1. S2Se3TeZn6 [Cm, #8]: PBE+D3(BJ) (remark: doubtful) directionally averaged hole effective mass (harmonic mean) 0.295 mₑ
2. ordered W0.5Mo0.5SSe [P-6m2, #187]: PBE+D3(BJ) directionally averaged hole effective mass (harmonic mean) 0.753 mₑ, modulus of rigidity (Hill average) 46.13 GPa, Hill-averaged Young's modulus 110.5 GPa, elastic stiffness constant C11 218.3 GPa, elastic stiffness constant C12 45.47 GPa
3. BN2Na3 [P21/c, #14], ε_biax = +1.6% in the (100) plane: AM05 directionally averaged hole effective mass (harmonic mean) 3.768 mₑ
4. lead tin titanium oxide Pb3SnTi2O9 [Cmmm, #65]: LAK (remark: doubtful) directionally averaged hole effective mass (harmonic mean) 0.579 mₑ
5. Hf2O8PbSi [I-4m2, #119]: DFT (PBEsol) directionally averaged hole effective mass (harmonic mean) 1.443 mₑ
6. CuBiS2 [Pnma], +3% uniaxial strain along [100]: DFT (PBE) directionally averaged hole effective mass (harmonic mean) 2.932 mₑ, strain energy 3.640 meV per atom, σ_uniaxial (tensile > 0) 1.810 GPa
7. ordered Ba0.5Sr0.5TiO3 [P4/mmm, #123], ε_biax = +3% in the (001) plane: DFT (r2SCAN) directionally averaged hole effective mass (harmonic mean) 1.208 mₑ
8. ordered CdS0.5Se0.5 [P-4m2, #115], lattice parameters set to Hg2SSe values: DFT (PBEsol) directionally averaged hole effective mass (harmonic mean) 0.196 mₑ
9. ordered Ba0.5Ca0.5TiO3 [P4/mmm, #123]: DFT (PBE) (remark: doubtful) directionally averaged hole effective mass (harmonic mean) 1.232 mₑ
10. ordered Mo0.25W0.75Se2, ultrathin sheet, lattice parameters set to MoW3S8 values: LAK directionally averaged hole effective mass (harmonic mean) 0.531 mₑ
11. ClCsI2Sn [Pmmm, #47], uniaxial [010] strain of -1.5%, laterally clamped: PBE+D3(BJ) directionally averaged hole effective mass (harmonic mean) 0.333 mₑ, strain energy 1.787 meV per atom, σ_uniaxial (tensile > 0) -0.980 GPa
12. yttrium scandium gallium nitride YSc2Ga3N6 [Cm, #8]: DFT (LDA) directionally averaged hole effective mass (harmonic mean) 0.718 mₑ